Calculated properties

InGaZnO<sub>4</sub> (amorphous, quench rate = 270 K/ps), O atom (bonded to 3 In and 1 Ga; 2.62 Å from the defect) at an O vacancy holding one H (charge +1; as H on metal; the missing O was bonded to 2 In and 2 Zn; nearest metals In at 1.9 Å, In at 2.4 Å, Zn at 2.8 Å, Zn at 2.8 Å and Zn at 3.0 Å); HSE06 on r²SCAN geometries (remark: such values missed their lab check; a learned potential made the glass; the sign means little, as η is near 1); nuclear quadrupole coupling constant C_Q of ¹⁷O -2.58 MHz
amorphous gallium-zinc oxide (2:1 Ga:Zn), O atom (bonded to 3 Ga; to 2 Ga without the defect; 2.57 Å from the defect) at interstitial H (charge -1; as a hydroxyl; nearest metals Ga at 2.4 Å, Ga at 2.4 Å, Ga at 2.5 Å, Ga at 2.5 Å and Ga at 2.6 Å); LAK on r²SCAN geometries (remark: such values missed their lab check; a learned potential made the glass; metals trap two of the electrons, and in HSE06 such forms are almost never as stable as charge +1; the sign means little, as η is near 1); nuclear quadrupole coupling constant C_Q of ¹⁷O 3.16 MHz
amorphous indium-zinc oxide (1:2 In:Zn), O atom (bonded to 1 In and 2 Zn; to 2 In and 2 Zn without the defect; 2.76 Å from the defect) at an O vacancy (charge +2; the missing O was bonded to 3 In and 2 Zn; nearest metals Zn at 2.2 Å, In at 2.4 Å, In at 2.4 Å, Zn at 2.4 Å and In at 2.6 Å); LAK on r²SCAN geometries (remark: such values missed their lab check; a learned potential made the glass); nuclear quadrupole coupling constant C_Q of ¹⁷O -2.53 MHz
amorphous In-Ga-Zn oxide (In:Ga:Zn = 3:1:1), O atom (bonded to 1 In and 2 Ga at 1.84 to 2.22 Å), defect-free, quenched sample 2; r2SCAN (remark: such values missed their lab check; a learned potential made the glass); nuclear quadrupole coupling constant C_Q of ¹⁷O 3.33 MHz; asymmetry parameter of the nuclear quadrupole interaction 0.64
amorphous In-Ga-Zn-O (In:Ga:Zn = 2:1:1), O atom (bonded to 3 In and 1 Zn; 3.37 Å from the defect) at an O vacancy (charge 0; the missing O was bonded to 1 In, 1 Ga and 2 Zn; nearest metals In at 1.5 Å, Ga at 1.8 Å, Zn at 1.8 Å, Zn at 2.8 Å and Ga at 3.7 Å); LAK on r²SCAN geometries (remark: such values missed their lab check; a learned potential made the glass); nuclear quadrupole coupling constant C_Q of ¹⁷O 1.72 MHz
amorphous In-Ga-Zn-O (In:Ga:Zn = 1:3:2), O atom (neighbours Ga at 1.83 Å (which has 4 O), Ga at 1.84 Å (5 O), Zn at 1.98 Å (4 O); 3.17 Å from the defect) at an O vacancy holding one H (charge +1; as H on metal; the missing O was bonded to 1 In and 2 Ga; nearest metals Ga at 1.8 Å, In at 2.1 Å, Ga at 2.8 Å, Ga at 3.2 Å and Ga at 3.2 Å); HSE06 on r²SCAN geometries (remark: such values missed their lab check; a learned potential made the glass; the sign means little, as η is near 1); nuclear quadrupole coupling constant C_Q of ¹⁷O -4.10 MHz; asymmetry parameter of the nuclear quadrupole interaction 0.99
amorphous In-Ga oxide (In:Ga = 2:1), O atom (bonded to 3 Ga at 1.86 to 1.95 Å), defect-free, quenched sample 1; r²SCAN with semicore states (remark: such values missed their lab check; a learned potential made the glass); nuclear quadrupole coupling constant C_Q of ¹⁷O 5.32 MHz
amorphous In-Ga-Zn-O (In:Ga:Zn = 1:3:6), O atom (bonded to 1 Ga and 3 Zn; 3.24 Å from the defect) at interstitial H (charge +1; as a hydroxyl; nearest metals Zn at 2.4 Å, Zn at 2.5 Å, Zn at 2.7 Å, Ga at 2.9 Å and In at 2.9 Å); r2SCAN (remark: such values missed their lab check; a learned potential made the glass; the sign means little, as η is near 1); nuclear quadrupole coupling constant C_Q of ¹⁷O 3.62 MHz; asymmetry parameter of the nuclear quadrupole interaction 0.94
amorphous indium-gallium oxide (1:2 In:Ga), O atom (bonded to 2 In and 1 Ga at 1.83 to 2.09 Å), defect-free, quenched sample 2; r²SCAN with semicore states (remark: such values missed their lab check; a learned potential made the glass); nuclear quadrupole coupling constant C_Q of ¹⁷O 4.35 MHz
amorphous In-Ga-Zn-O (In:Ga:Zn = 3:1:2), O atom (bonded to 2 In and 1 Ga; 3.10 Å from the defect) at an O vacancy (charge 0; the missing O was bonded to 2 In and 1 Ga; nearest metals Ga at 1.5 Å, In at 1.8 Å, In at 2.5 Å, Ga at 3.4 Å and Zn at 3.5 Å); LAK on r²SCAN geometries (remark: such values missed their lab check; a learned potential made the glass); nuclear quadrupole coupling constant C_Q of ¹⁷O 4.59 MHz
Ga<sub>2</sub>O<sub>3</sub> in the amorphous phase, O atom (bonded to 3 Ga at 1.81 to 1.89 Å), defect-free, quenched sample 1; LAK on r²SCAN geometries (remark: such values missed their lab check; a learned potential made the glass); nuclear quadrupole coupling constant C_Q of ¹⁷O 4.54 MHz
amorphous In-Ga-Zn-O (In:Ga:Zn = 1:1:4), O atom (bonded to 2 In and 2 Zn; 3.37 Å from the defect) at an O vacancy (charge 0; the missing O was bonded to 1 In and 3 Zn; nearest metals Zn at 1.5 Å, Zn at 1.7 Å, In at 1.9 Å, Zn at 2.5 Å and Zn at 3.6 Å); r2SCAN (remark: such values missed their lab check; a learned potential made the glass); nuclear quadrupole coupling constant C_Q of ¹⁷O 1.81 MHz; asymmetry parameter of the nuclear quadrupole interaction 0.85